compound  space group  system  functional  remark  result
LaCoSb$_2$  P4/nmm  (1 0 1)-oriented surface, 8.0-Å-thick slab  DFT (r2SCAN)  -  surface formation energy 0.77 J m⁻²
La$_2$YScO$_6$  R3  Sr$_{\mathrm{La}}$ center (site 2 of 2), substitution level 1/6  DFT (PBEsol)  doubtful: the moment doesn't fit the electron count, so bands are partly filled on this k-mesh  net magnetic moment of the simulation cell (spin only) 0.899 Bohr magnetons; maximum local spin moment 0.129 Bohr magnetons